According to LDA on r2SCAN+rVV10 geometries, a substrate-free ZrO2 film 6 cation layers thick, cut parallel to the (100) plane of the antipolar Pbca crystal (Miller indices referred to a 10.1 × 5.3 × 5.1 Å cell, under +1.5% biaxial strain, clean surfaces) (remark: not checked against measurements) has a surface energy (mean of both faces, relative to the equally strained crystal) of 1.8 J/m2, an energy relative to the bulk monoclinic (P21/c) phase without strain of 598.0 meV per cation, an energy of the equally strained crystal that it was cut from relative to the bulk monoclinic (P21/c) phase without strain of 68.9 meV per cation and a magnitude of the difference between its faces' vacuum levels of 0.00 eV. According to LDA on r2SCAN+rVV10 geometries, a slab model of the orthorhombic Pbcn HfO2 (010) surface (free-standing, 5 cation layers) (pristine surface, indexed using lattice parameters 4.9, 5.7 and 5.2 Å) (remark: not checked against measurements) has a surface energy (mean of both faces) of 1.6 J/m2, an energy relative to the bulk monoclinic (P21/c) phase of 702.4 meV per cation, an energy of the crystal that it was cut from relative to the bulk monoclinic (P21/c) phase of 184.9 meV per cation and a magnitude of the difference between its faces' vacuum levels of 0.01 eV. According to PBEsol in Quantum ESPRESSO on r2SCAN+rVV10 geometries, a free-standing (-101) film of 8 cation layers cut from monoclinic (P21/c) Hf0.5Zr0.5O2 (Hf and Zr in alternate planes, at +3% biaxial strain, bare) (remark: not checked against measurements) has a surface energy (mean of both faces, relative to the equally strained crystal) of 1.2 J/m2.